Relaxed structures from a DFT study of one Ar atom in amorphous As2Se3

They can include metastable forms, forms that only their symmetry keeps from distorting, and reference structures, such as a clean host or a free molecule. Many lattices were held, and may come from another functional. Learned potentials proposed many of the starting structures, and made any amorphous part.

A cell of the film with one added Ar (1 Ar, 42 As and 63 Se atoms), relaxed in r2SCAN+rVV10:
106
Lattice="14.1079 -0.1771 -0.0477 -0.1862 14.6482 0.2747 -0.0532 0.2652 14.6009" pbc="T T T"
As 2.977 11.622 0.509
Se 4.515 9.76 0.682
As 9.477 6.249 0.806
Se 0.023 5.821 1.033
As 10.668 12.568 0.981
Se 2.21 6.702 1.146
Se 8.454 0.698 1.244
Se 2.533 0.483 1.369
As 12.349 0.805 1.382
As 4.686 1.627 1.382
Se 6.206 6.397 1.843
Se 12.375 11.126 1.826
Se 10.345 8.216 1.897
Se 4.043 3.891 2.015
As 0.124 12.886 2.118
Se 8.706 11.615 2.177
Se 5.471 13.236 2.152
Se 1.635 11.02 2.435
As 10.309 1.605 2.598
Se 13.491 2.436 2.756
As 6.944 8.445 2.89
As 7.694 13.746 3.17
As 7.581 5.161 3.478
As 12.013 7.424 3.507
Se 4.817 9.461 3.645
Se 11.063 5.225 3.699
As 1.037 1.227 3.924
As 4.15 13.411 4.164
Se 4.262 1.214 4.358
Se 3.253 6.764 4.428
Se -0.119 13.661 4.404
Se 10.248 14.472 4.423
Se 7.57 7.165 4.838
As 1.944 4.771 4.932
As 6.595 1.77 4.977
Se 6.146 4.146 5.133
Se 10.971 8.642 5.324
Se -0.149 10.467 5.412
As 12.251 4.467 5.688
Se 0.07 6.112 5.827
Se 5.838 12.881 5.796
Se 5.37 9.341 5.926
Se 9.556 2.653 5.965
As 2.222 10.522 5.976
Se 0.202 1.869 6.13
As 4.099 7.375 6.623
As 11.001 0.892 6.73
As 12.956 8.57 6.701
Se 3.085 4.2 6.943
Se 6.447 1.451 7.366
As 2.22 1.962 7.402
Se 11.028 5.703 7.393
As 10.947 11.499 7.438
As 4.641 14.31 7.4
Se 2.284 8.703 7.534
Se 8.565 10.985 7.504
Se 1.957 12.419 7.517
As 9.697 3.821 8.122
Se 9.168 14.209 8.163
Se 11.837 9.623 8.598
As 8.612 8.907 8.691
Se 6.168 9.105 8.72
As 13.664 4.033 8.846
Se 11.298 2.24 8.949
Se 0.837 6.272 9.445
Se 5.241 13.151 9.418
Se 12.8 13.995 9.374
Se 1.178 2.445 9.492
As 10.667 12.82 9.485
As 3.142 11.932 9.562
Ar 0.816 9.844 10.102
Se 6.136 4.418 10.304
Se 3.701 7.182 10.269
Se 9.259 6.09 10.636
Se 2.009 13.818 10.63
Se 6.994 1.092 10.825
As 5.878 8.062 10.855
Se 8.877 9.835 10.934
Se 12.693 4.204 11.056
As -0.174 12.843 11.097
As 4.013 5.029 11.341
As 8.982 2.316 11.493
As 7.904 13.676 11.685
As 0.529 5.747 11.752
Se 5.2 10.085 11.949
As 7.436 5.436 12.093
As 9.992 7.957 12.059
As 13.263 1.286 12.186
Se 13.71 7.718 12.21
Se 9.889 0.272 12.415
Se 1.288 2.427 12.857
Se 13.439 13.642 13.241
As 3.438 9.047 13.254
Se 8.219 3.575 13.445
Se 1.682 10.732 13.37
As 2.628 0.57 13.501
Se 4.618 1.934 13.509
Se 4.858 5.862 13.462
Se 9.959 11.589 13.586
Se 6.551 13.245 13.703
Se 8.286 7.934 13.773
Se 11.95 2.31 13.971
Se 11.293 5.789 14.051
As 12.833 7.608 14.415
As 7.667 11.279 14.446
As 2.916 4.952 14.642

A cell of the film with one added Ar (1 Ar, 42 As and 63 Se atoms), relaxed in r2SCAN+rVV10:
106
Lattice="14.1079 -0.1771 -0.0477 -0.1862 14.6482 0.2747 -0.0532 0.2652 14.6009" pbc="T T T"
As 2.882 4.725 0.142
As 3.362 11.506 0.467
Se 4.671 9.48 0.567
As 9.689 6.267 0.92
As 10.876 12.519 0.913
Se 0.014 6.103 0.962
As 12.43 0.781 1.242
Se 2.266 6.811 1.192
Se 2.809 0.26 1.322
As 4.793 1.676 1.438
Se 8.541 0.706 1.483
Se 12.62 11.085 1.712
As 0.422 12.808 1.81
Se 10.589 8.244 1.937
Se 6.247 6.335 1.99
Se 3.89 3.835 2.128
Se 13.789 2.505 2.207
Se 1.876 10.937 2.308
Se 9.001 11.606 2.3
Se 5.734 13.194 2.383
As 10.512 1.648 2.623
As 7.064 8.378 2.997
As 7.953 13.688 3.38
As 1.206 1.36 3.574
As 7.625 5.077 3.591
As 12.175 7.409 3.616
Se 11.182 5.209 3.686
Se 5.013 9.469 3.862
Se 0.098 13.763 3.988
Se 10.749 -0.053 4.242
As 4.332 13.327 4.344
Se 4.269 1.113 4.424
Se 3.081 6.863 4.564
As 1.718 4.858 4.903
Se 7.802 7.105 4.901
As 6.543 1.757 5.218
Se 6.112 4.147 5.238
Se -0.024 10.409 5.266
Se 11.073 8.624 5.412
Se 0.049 2.124 5.634
As 12.081 4.509 5.826
Se 9.416 2.661 5.964
Se -0.073 6.129 6.033
As 2.297 10.453 5.993
Se 5.38 9.171 6.142
Se 5.957 12.965 6.08
Se 2.975 4.049 6.765
As 3.873 7.333 6.792
As 13.083 8.701 6.769
Ar 13.121 13.367 6.84
As 10.863 0.977 6.867
As 1.883 1.911 7.165
Se 10.701 5.809 7.365
Se 2.028 12.424 7.395
As 10.707 11.465 7.455
Se 6.193 1.599 7.606
Se 8.426 10.627 7.601
As 4.549 14.322 7.576
Se 2.198 8.844 7.763
As 9.373 3.915 8.087
Se 8.929 14.214 8.087
Se 6.588 7.854 8.638
Se 12.055 9.89 8.643
As 13.445 4.098 8.815
As 8.899 8.608 8.8
Se 10.931 2.402 9.085
Se 0.787 2.345 9.24
Se 0.892 6.141 9.342
As 10.219 12.735 9.509
As 2.837 11.936 9.604
Se 4.967 13.163 9.653
Se 12.178 14.146 9.827
Se 3.821 6.93 10.295
Se 1.608 13.863 10.457
Se 6.241 4.235 10.552
Se 9.3 5.893 10.871
Se 6.959 0.952 11.014
As 6.001 7.814 10.953
Se 8.758 9.623 10.991
As 13.613 12.626 11.011
Se 12.703 4.248 11.108
As 4.068 4.838 11.476
Se 5.172 10.008 11.524
As 8.915 2.192 11.742
As 0.581 5.77 11.683
As 7.854 13.525 11.854
Se 13.807 7.809 11.963
As 10.018 7.864 12.145
As 13.372 1.249 12.178
As 7.467 5.312 12.357
Se 9.845 0.122 12.566
Se 1.379 2.385 12.92
As 3.538 9.044 13.047
Se 2.014 10.928 13.183
Se 13.443 13.6 13.257
As 2.806 0.549 13.453
Se 4.759 1.956 13.571
Se 4.825 5.791 13.585
Se 10.015 11.467 13.63
Se 8.193 3.449 13.742
Se 11.901 2.258 13.837
Se 8.377 7.873 13.907
Se 6.575 13.075 13.92
Se 11.447 5.863 14.056
As 12.893 7.823 14.183
As 7.795 11.191 14.683

A cell of the film (42 As and 63 Se atoms), relaxed in r2SCAN+rVV10:
105
Lattice="14.1079 -0.1771 -0.0477 -0.1862 14.6482 0.2747 -0.0532 0.2652 14.6009" pbc="T T T"
As 3.055 11.678 0.417
Se 4.692 9.927 0.73
As 9.676 6.186 0.8
Se 0.154 6.18 0.92
As 10.636 12.565 0.901
Se 2.39 6.946 1.054
Se 8.511 0.681 1.34
Se 2.557 0.47 1.434
As 4.635 1.752 1.444
As 12.363 0.743 1.505
Se 12.386 11.163 1.749
Se 10.411 8.182 1.904
Se 6.387 6.389 1.986
Se 3.905 3.985 2.074
Se 8.708 11.561 2.137
As 0.142 12.922 2.051
Se 5.468 13.317 2.157
Se 1.667 11.044 2.306
Se 13.545 2.454 2.734
As 10.346 1.536 2.761
As 7.006 8.414 3.138
As 7.679 13.685 3.184
As 12.046 7.421 3.556
As 7.639 5.135 3.712
Se 11.114 5.207 3.702
Se 4.827 9.427 3.808
As 1.045 1.242 3.958
As 4.121 13.435 4.161
Se 4.243 1.218 4.406
Se -0.097 13.657 4.356
Se 3.189 6.737 4.584
Se 10.231 14.423 4.616
As 1.888 4.718 5.014
As 6.565 1.693 5.092
Se 7.508 7.112 5.102
Se 6.09 4.075 5.243
Se 13.92 10.263 5.176
Se 10.938 8.657 5.325
As 12.226 4.444 5.731
Se 5.818 12.844 5.761
Se 0.045 6.077 5.892
As 2.107 10.601 6.002
Se 9.466 2.657 6.077
Se 5.205 9.318 6.105
Se 0.15 1.819 6.164
As 12.982 8.624 6.641
As 10.916 0.892 6.803
As 3.821 7.419 6.819
Se 3.046 4.092 7.003
Se 11.012 5.736 7.385
As 10.978 11.564 7.427
As 4.575 14.112 7.436
Se 6.346 1.295 7.481
As 2.165 1.863 7.462
Se 8.635 10.846 7.543
Se 1.691 12.437 7.558
Se 2.026 8.869 7.661
As 9.712 3.876 8.207
Se 9.103 14.228 8.304
Se 12.126 9.817 8.578
Se 6.547 8.342 8.665
As 8.949 8.767 8.694
As 13.753 4.041 8.909
Se 11.337 2.34 9.04
Se 5.112 12.645 9.281
Se 12.738 14.032 9.434
Se 1.104 6.191 9.456
As 10.638 12.8 9.518
Se 1.152 2.367 9.564
As 2.848 11.77 9.559
Se 6.158 4.391 10.285
Se 3.901 7.323 10.438
Se 9.362 6.055 10.611
Se 1.97 13.767 10.657
Se 6.524 0.767 10.807
Se 8.983 9.75 10.919
As 6.161 8.054 10.999
As 13.891 12.636 11.02
As 8.584 2.043 11.062
Se 12.792 4.322 11.102
As 4.108 5.104 11.395
As 7.607 13.448 11.62
As 0.622 5.888 11.765
Se 5.494 10.218 11.838
Se 13.788 7.905 11.944
Se 9.704 0.121 11.993
As 7.557 5.309 12.048
As 10.093 7.897 12.071
As 13.165 1.273 12.284
Se 1.143 2.478 13.007
Se 8.401 3.317 13.118
Se 1.925 10.664 13.24
Se 13.368 13.6 13.219
As 3.798 9.126 13.257
Se 5.037 5.778 13.541
Se 9.942 11.54 13.545
As 2.564 0.645 13.562
Se 4.525 2.036 13.568
Se 8.402 7.824 13.799
Se 6.542 13.23 13.8
Se 11.541 5.863 14.025
Se 11.732 2.097 14.075
As 12.917 7.86 14.181
As 7.647 11.203 14.437
As 2.956 5.1 14.631

A cell of the film (42 As and 63 Se atoms), relaxed in r2SCAN+rVV10:
105
Lattice="14.5359 -0.3876 0.4641 -0.3827 14.5631 0.4318 0.491 0.4593 14.5734" pbc="T T T"
Se 4.55 5.968 0.412
As 11.502 2.163 0.481
As 1.575 10.442 0.487
Se 1.304 1.664 0.642
As 2.33 14.26 0.809
As 7.253 1.148 1.215
Se 1.513 8.113 1.177
As 6.462 12.072 1.528
Se 8.728 12.931 1.491
Se 11.365 6.775 1.628
Se 5.879 2.945 2.065
As 5.859 8.607 2.076
As 12.917 5.045 2.349
As 12.72 8.688 2.329
Se 3.03 11.123 2.334
As 9.194 3.78 2.493
Se 1.859 4.882 2.516
Se 7.637 7.034 2.567
Se 10.833 10.217 2.553
Se 5.456 13.99 2.635
As 2.119 2.424 2.762
As 4.188 5.511 2.754
As 12.585 11.94 2.786
Se 8.754 1.468 3.087
Se 11.448 3.406 3.352
Se 6.578 10.52 3.404
Se 4.123 7.803 3.576
Se 11.569 13.867 3.745
Se 0.093 2.193 4.032
As 1.274 10.892 3.978
Se 0.751 13.212 4.498
Se 13.359 8.259 4.614
As 6.976 6.482 4.838
As 0.974 3.993 5.436
Se 8.743 4.954 5.437
As 11.356 7.13 5.364
Se 8.076 8.473 5.673
Se 9.289 11.429 5.675
Se 2.68 10.254 5.848
As 4.854 12.491 5.788
Se 6.773 13.986 5.881
Se 3.098 2.878 5.983
Se 12.429 5.057 6.058
As 12.117 13.901 6.111
Se 10.253 0.166 6.186
Se 1.107 6.973 6.471
As 11.532 11.511 6.534
As 1.206 13.562 6.814
Se 4.533 6.062 7.013
Se 10.449 2.306 7.096
Se 3.527 14.041 7.11
Se 5.898 11.013 7.433
As 7.876 12.443 7.365
Se 11.18 8.084 7.574
Se 8.327 5.448 7.696
As 1.628 11.311 7.717
As 8.778 7.858 7.874
Se 14.091 9.727 7.871
Se 14.402 3.215 8
As 13.687 5.529 8.044
Se 5.508 2.403 8.069
As 2.54 6.536 8.318
As 3.19 3.129 8.386
As 5.681 7.39 8.678
Se 3.588 8.689 8.902
Se 11.239 12.045 8.852
Se 1.765 1.23 9.131
As 10.403 1.973 9.505
Se 7.052 14.334 9.625
Se 11.346 4.187 9.789
As 12.76 10.333 9.764
As 7.862 10.865 10.144
As 6.405 1.717 10.189
Se 5.456 5.524 10.182
Se 8.408 3.102 10.301
Se 0.379 4.655 10.789
As 1.726 9.438 11.005
Se 14.263 11.853 10.962
As 1.026 2.349 11.188
Se 9.822 10.108 11.348
Se 8.812 6.593 11.53
Se 6.407 9.43 11.5
As 7.129 12.902 11.537
As 3.914 0.666 11.641
Se 3.212 11.328 11.568
Se 3.269 3.026 11.744
As 12.569 4.277 11.914
Se 12.458 13.056 11.874
Se 2.764 7.609 12.109
As 6.533 6.173 12.222
Se 9.182 13.813 12.38
Se 12.21 2.047 12.678
As 8.39 8.675 12.695
Se 6.724 3.895 12.949
Se 14.544 9.169 13.27
Se 1.648 14.245 13.32
Se 4.035 10.742 13.65
Se 5.237 0.694 13.688
As 0.993 7.605 13.79
As 12.018 11.781 13.901
As 9.493 12.1 14.03
As 5.016 3.993 14.668
Se 10.103 4.093 14.699
Se 13.808 4.212 14.912
Se 12.892 13.559 15.243

A cell of the film with one added Ar (1 Ar, 42 As and 63 Se atoms), relaxed in r2SCAN+rVV10:
106
Lattice="14.5359 -0.3876 0.4641 -0.3827 14.5631 0.4318 0.491 0.4593 14.5734" pbc="T T T"
Se 4.65 6.042 0.381
As 1.605 10.492 0.483
Se 1.25 1.645 0.683
As 11.529 2.227 0.707
As 2.324 14.289 0.814
As 7.228 1.191 1.149
Se 1.483 8.161 1.158
Se 11.378 6.862 1.497
As 6.494 12.109 1.527
Se 8.754 12.992 1.462
Se 5.83 2.96 2.022
As 5.886 8.665 2.101
As 12.891 5.148 2.336
As 12.683 8.741 2.323
Se 3.065 11.15 2.346
As 9.133 3.879 2.431
Se 1.915 4.896 2.358
Se 7.648 7.09 2.639
Se 10.794 10.237 2.638
Se 5.489 14.021 2.628
As 4.223 5.559 2.704
As 2.139 2.456 2.75
As 12.626 11.852 2.874
Se 8.775 1.541 2.97
Se 6.596 10.583 3.425
Se 11.352 3.665 3.467
Se 4.103 7.849 3.54
Se 11.71 13.905 3.658
As 1.32 10.931 3.993
Se 0.15 2.322 4.089
Se 0.816 13.265 4.49
Se 13.361 8.202 4.575
As 6.943 6.593 4.903
As 1.14 4.123 5.398
As 11.361 7.107 5.379
Se 8.678 5.037 5.529
Se 10.237 0.314 5.737
Se 9.263 11.564 5.714
Se 8.044 8.571 5.769
Se 2.763 10.335 5.848
As 4.908 12.625 5.889
Se 3.225 2.924 5.961
As 12.151 14.023 6.034
Se 6.76 14.196 5.977
Se 12.471 5.068 6.123
Se 1.135 7.169 6.473
As 11.526 11.65 6.492
As 1.195 13.59 6.819
Se 10.078 2.274 6.98
Se 4.529 6.073 7.04
Se 3.495 14.116 7.186
As 7.974 12.716 7.428
Se 11.2 8.132 7.565
Se 6.008 11.236 7.577
As 1.644 11.339 7.702
Se 8.309 5.525 7.793
Se 14.081 9.813 7.806
As 8.811 7.931 7.941
Se 14.643 3.394 8.003
As 13.773 5.659 8.037
Se 5.632 2.406 8.113
As 2.54 6.644 8.321
As 3.308 3.186 8.36
As 5.71 7.374 8.71
Se 11.282 12.199 8.814
Se 3.654 8.745 8.907
As 9.833 1.097 9.074
Se 1.888 1.261 9.068
As 12.793 10.465 9.71
Se 12.113 1.555 9.78
Se 6.296 14.09 9.909
Se 5.409 5.531 10.23
As 7.822 10.936 10.209
As 6.375 1.767 10.315
Se 8.652 2.722 10.383
Se 14.338 11.928 10.914
As 1.769 9.55 10.986
As 0.87 2.202 11.098
Se 14.326 3.972 11.239
Se 9.852 10.14 11.293
Se 8.854 6.525 11.389
As 12.026 3.221 11.499
Ar 12.392 7.027 11.497
Se 6.458 9.341 11.48
Se 3.353 11.356 11.566
As 3.834 0.909 11.68
As 7.051 12.783 11.803
Se 2.917 3.17 11.877
Se 12.551 13.072 11.937
Se 2.655 7.631 12.082
As 6.601 6.195 12.191
Se 9.126 13.88 12.341
As 8.494 8.609 12.598
Se 6.826 3.948 12.97
Se 12.263 1.533 13.186
Se 14.633 9.425 13.265
Se 1.68 14.246 13.307
Se 5.187 0.888 13.705
Se 4.081 10.728 13.671
As 0.886 7.756 13.761
As 12.029 11.729 13.905
As 9.523 12.175 13.999
As 5.038 4.063 14.602
Se 10.178 4.15 14.676
Se 13.788 4.283 14.932
Se 13.075 13.386 15.283

A cell of the film with one added Ar (1 Ar, 42 As and 63 Se atoms), relaxed in r2SCAN+rVV10:
106
Lattice="14.5359 -0.3876 0.4641 -0.3827 14.5631 0.4318 0.491 0.4593 14.5734" pbc="T T T"
Se 4.611 5.959 0.419
As 11.534 2.16 0.483
Se 1.282 1.665 0.64
As 1.721 10.576 0.556
As 2.285 14.249 0.823
As 7.264 1.127 1.202
Se 1.623 8.238 1.206
Se 8.738 12.945 1.356
As 6.489 12.042 1.484
Se 5.872 2.905 2.067
Se 11.218 6.624 2.059
As 5.915 8.576 2.082
As 12.652 8.561 2.388
Se 10.791 10.141 2.408
Se 3.202 11.153 2.443
Se 1.889 4.888 2.472
As 12.921 4.931 2.485
As 9.235 3.702 2.553
Se 7.66 6.985 2.611
Se 5.481 13.952 2.609
As 12.545 11.846 2.722
As 2.114 2.433 2.751
As 4.221 5.499 2.756
Se 8.742 1.395 3.096
Se 6.753 10.486 3.343
Se 11.48 3.216 3.377
Se 4.174 7.791 3.593
Se 11.529 13.759 3.712
Se 0.092 2.217 4.031
As 1.356 10.815 3.956
Se 0.588 13.068 4.454
Se 13.266 8.484 4.726
As 6.983 6.438 4.877
As 0.977 4.037 5.407
Se 8.792 4.961 5.473
As 11.299 7.274 5.472
Se 8.017 8.453 5.749
Se 9.306 11.37 5.744
As 4.929 12.409 5.676
Se 6.814 13.939 5.85
Se 2.702 10.271 5.896
Se 3.105 2.933 5.956
Se 12.388 5.164 6.034
Se 10.282 0.137 6.137
As 12.134 13.827 6.06
Se 1.085 7.04 6.449
As 11.55 11.462 6.589
As 1.24 13.618 6.678
Se 3.568 14.116 6.748
Se 10.561 2.275 7.038
Se 4.499 6.085 7.016
As 7.891 12.444 7.409
Se 5.887 11.044 7.471
Se 8.341 5.423 7.736
Se 11.149 8.132 7.723
As 1.676 11.426 7.719
Se 14.409 3.276 7.971
As 13.672 5.583 8.008
As 8.731 7.842 7.951
Se 14.154 9.794 7.972
Se 5.495 2.39 8.06
As 2.502 6.577 8.303
As 3.185 3.139 8.366
As 5.646 7.37 8.719
Se 3.577 8.717 8.906
Se 11.278 12.121 8.88
Se 1.762 1.237 9.07
As 10.48 1.894 9.427
Se 6.461 14.089 9.705
Se 11.317 4.126 9.762
As 12.829 10.475 9.845
As 6.311 1.674 10.205
Se 5.357 5.5 10.2
As 7.678 10.822 10.169
Se 8.42 2.897 10.282
Se 0.354 4.632 10.773
Se 14.327 12.064 10.936
As 1.836 9.669 11.035
As 0.994 2.322 11.14
Se 9.747 10.08 11.192
Se 8.777 6.484 11.422
Se 6.378 9.294 11.573
Se 3.472 11.437 11.59
As 3.878 0.668 11.66
As 6.982 12.796 11.659
Se 3.208 3.016 11.762
Se 12.481 13.199 11.848
As 12.544 4.235 11.881
Se 2.693 7.729 12.108
As 6.521 6.122 12.199
Se 9.1 13.796 12.203
As 8.456 8.581 12.613
Se 12.214 2.024 12.682
Se 6.73 3.852 12.941
Ar 11.801 7.7 12.915
Se 0.241 9.991 12.912
Se 1.609 14.23 13.335
Se 5.197 0.682 13.705
Se 4.173 10.813 13.707
As 0.962 7.89 13.829
As 11.996 11.815 13.789
As 9.472 12.125 13.887
As 5.031 3.983 14.668
Se 10.096 4.046 14.744
Se 13.791 4.264 14.933
Se 12.854 13.527 15.22

A cell of the film with one added Ar (1 Ar, 42 As and 63 Se atoms), relaxed in r2SCAN+rVV10:
106
Lattice="14.5359 -0.3876 0.4641 -0.3827 14.5631 0.4318 0.491 0.4593 14.5734" pbc="T T T"
Se 4.73 5.754 0.334
As 11.481 2.235 0.47
As 1.613 10.341 0.624
As 7.282 0.915 0.799
Se 1.49 1.69 0.83
Se 8.689 12.798 0.899
As 6.509 11.76 1.078
Se 11.977 13.299 1.079
As 2.429 14.215 1.123
Se 1.603 7.987 1.301
Se 5.8 2.54 1.827
As 6.2 8.33 1.867
Se 10.781 9.83 1.986
Se 11.503 6.542 2.07
Se 5.608 13.686 2.267
As 12.855 8.536 2.375
Se 3.108 11.095 2.415
Se 8.984 1.122 2.502
As 13.062 4.725 2.544
As 9.219 3.539 2.609
Se 2.08 4.872 2.634
Se 7.959 6.864 2.649
As 4.445 5.334 2.695
As 2.24 2.418 2.97
Se 6.892 10.347 3.019
As 11.864 11.727 2.973
Se 4.427 7.672 3.388
Se 11.489 3.157 3.508
As 1.297 10.8 3.992
Se 0.113 2.294 4.128
Se 9.876 12.457 4.085
Se 0.299 12.951 4.447
Se 13.118 8.862 4.757
As 7.143 6.581 4.91
Ar 6.465 2.808 5.164
As 5.003 12.272 5.337
Se 6.964 13.737 5.251
As 11.223 7.517 5.439
As 11.216 13.977 5.409
As 0.929 4.179 5.473
Se 9.01 5.235 5.648
Se 3.621 14.281 5.692
Se 9.837 0.861 5.798
Se 7.858 8.726 5.843
Se 2.731 10.413 5.909
Se 12.451 5.462 5.958
Se 3.049 3.13 6.101
As 1.378 13.843 6.377
Se 1.161 7.265 6.471
Se 4.607 6.016 7.047
As 11.358 12.129 7.005
Se 11.245 2.203 7.131
Se 5.61 11.64 7.603
As 7.346 13.359 7.607
Se 11.13 8.413 7.667
Se 9.108 11.614 7.722
As 1.851 11.75 7.677
Se 8.443 5.709 7.87
As 13.665 5.917 7.955
As 8.739 8.142 7.994
Se 14.361 3.591 8.069
Se 14.309 10.144 8.142
Se 4.985 1.632 8.214
As 2.564 6.591 8.273
As 3.018 3.047 8.521
Se 8.176 2.301 8.637
Se 12.462 13.403 8.708
As 5.742 7.281 8.753
Se 1.295 1.367 8.927
Se 3.686 8.653 8.969
As 10.446 1.874 9.411
As 12.935 11.267 9.745
Se 11.163 4.157 9.783
As 6.38 1.732 10.19
Se 5.524 5.378 10.228
As 7.442 10.824 10.452
Se 5.808 13.856 10.489
Se 9.711 10.092 10.831
Se 0.089 12.444 10.8
As 0.724 2.29 11.12
As 1.829 9.369 11.095
Se 9.002 6.485 11.346
Se 14.768 4.25 11.35
Se 3.411 11.2 11.699
Se 9.456 13.63 11.787
Se 2.99 2.638 11.853
As 12.383 4.291 11.879
Se 6.546 9.154 12.024
As 7.229 12.76 12.104
As 6.78 6.028 12.175
Se 2.827 7.518 12.193
Se 13.076 13.564 12.215
As 2.99 14.781 12.238
As 8.843 8.598 12.556
Se 11.932 2.09 12.681
Se 7.153 3.772 12.896
Se 14.681 9.167 13.396
Se 5.06 0.355 13.546
As 9.813 11.994 13.538
Se 4.088 10.576 13.82
As 1.063 7.546 13.886
Se 1.403 14.003 13.925
As 12.334 12.083 13.971
As 5.218 3.794 14.369
Se 13.884 4.153 14.944
Se 10.248 4.404 14.898

A cell of the film with one added Ar (1 Ar, 42 As and 63 Se atoms), relaxed in r2SCAN+rVV10:
106
Lattice="14.5359 -0.3876 0.4641 -0.3827 14.5631 0.4318 0.491 0.4593 14.5734" pbc="T T T"
As 11.534 2.103 0.46
Se 4.578 5.958 0.453
As 1.518 10.408 0.485
Se 1.273 1.572 0.687
As 2.314 14.194 0.8
As 7.224 1.114 1.243
Se 1.47 8.074 1.155
Se 11.36 6.723 1.589
As 6.386 12.048 1.592
Se 8.667 12.865 1.578
Se 5.882 2.934 2.091
As 5.796 8.587 2.112
As 12.916 5.011 2.349
As 12.684 8.656 2.294
Se 2.987 11.074 2.326
Se 1.874 4.773 2.406
As 9.207 3.744 2.462
Se 7.621 7.055 2.568
Se 10.779 10.144 2.622
Se 5.398 13.988 2.682
As 2.126 2.335 2.792
As 4.172 5.467 2.781
As 12.54 11.864 2.832
Se 8.755 1.442 3.087
Se 11.447 3.379 3.362
Se 6.478 10.496 3.466
Se 4.074 7.755 3.614
Se 11.539 13.823 3.744
As 1.258 10.882 3.999
Se 0.154 2.17 4.164
Se 0.706 13.21 4.466
Se 13.375 8.207 4.556
As 6.985 6.474 4.837
As 11.371 7.085 5.316
As 1.058 4.097 5.37
Se 8.763 4.959 5.437
Se 9.209 11.466 5.645
Se 8.048 8.481 5.686
As 4.846 12.557 5.774
Se 3.266 3.126 5.879
Se 2.71 10.332 5.861
Se 6.757 14.064 5.902
Se 12.49 5.05 6.043
As 12.086 13.864 6.105
Se 10.246 0.207 6.181
Se 1.183 7.107 6.375
As 11.449 11.474 6.501
As 1.178 13.62 6.768
Se 4.615 6.146 7.027
Se 3.494 14.16 6.998
Se 10.479 2.324 7.141
As 7.851 12.503 7.367
Se 11.201 8.066 7.513
Se 5.857 11.103 7.467
Se 8.346 5.455 7.695
As 1.609 11.38 7.707
Se 14.081 9.807 7.783
As 8.805 7.86 7.865
Se 5.661 2.438 7.961
Se 14.614 3.399 8.008
As 13.78 5.66 7.97
As 3.39 3.26 8.3
As 2.568 6.621 8.25
As 5.71 7.457 8.74
Se 11.101 11.881 8.838
Se 3.61 8.749 8.908
Ar 13.189 0.407 8.953
Se 2.005 1.342 8.986
As 10.36 2.023 9.573
Se 7.239 14.434 9.637
As 12.72 10.239 9.708
Se 11.424 4.194 9.793
As 6.455 1.784 10.13
Se 5.427 5.561 10.198
As 7.88 10.871 10.172
Se 8.408 3.216 10.324
Se 0.43 4.672 10.79
As 1.111 2.361 11.048
As 1.698 9.421 10.987
Se 14.154 11.765 10.985
Se 9.798 10.093 11.427
Se 6.381 9.484 11.536
As 7.142 12.953 11.515
Se 8.768 6.602 11.561
Se 3.151 11.329 11.565
As 3.944 0.669 11.658
Se 3.294 3.024 11.782
As 12.621 4.252 11.924
Se 12.297 12.864 11.94
Se 2.759 7.605 12.089
As 6.499 6.156 12.259
Se 9.157 13.805 12.504
Se 12.293 2.003 12.663
As 8.332 8.671 12.744
Se 6.696 3.878 12.978
Se 14.505 9.118 13.238
Se 1.645 14.25 13.287
Se 3.977 10.745 13.645
Se 5.234 0.679 13.723
As 0.977 7.563 13.756
As 11.91 11.617 13.99
As 9.398 12.039 14.114
As 4.999 3.987 14.707
Se 10.136 4.031 14.672
Se 13.841 4.154 14.938
Se 12.875 13.408 15.247
